1. rhombohedral PbGe4 [R3m]: PBEsol (remark: without LO-TO splitting) highest-frequency Γ mode without LO–TO splitting 260 cm^-1
2. Al4CO4 [Cmc21], -1% uniaxial strain along [010]: LMBJ computed band gap 5.71 eV
3. In2Sb2S3Se3 [R3m], on the lattice of Bi2Sb2S3Se3: r2SCAN+D3(BJ) lowest zone-centre optic mode frequency (negative when imaginary) 10.99 cm^-1
4. Ta2NbRu6Pt3 [C2/m], at 6 GPa: PBEsol electronic DOS in a window of about ±0.4 eV centered on the Fermi energy 0.708 states/eV per atom